DFT (r2SCAN) gives Ba4RuRe2O12 [R-3m] a d_NN(Re–O) of 1.83 angstrom, a d_NN(Ru–O) of 2.07 angstrom and a d_NN(Ba–O) of 2.77 angstrom.
r2SCAN+rVV10 gives AgBiSnS3 [P21/m] a d_NN(Ag–S) of 2.51 angstrom, a d_NN(Bi–S) of 2.68 angstrom and a d_NN(Sn–S) of 2.81 angstrom.
r2SCAN+rVV10 predicts that Na2CeI6 [R-3] has a d_NN(Ce–I) of 3.03 angstrom and a d_NN(Na–I) of 3.17 angstrom.
DFT (r2SCAN) gives AgPd5Se8 [F-43m] a d_NN(Pd–Se) of 2.51 angstrom and a d_NN(Ag–Se) of 2.56 angstrom.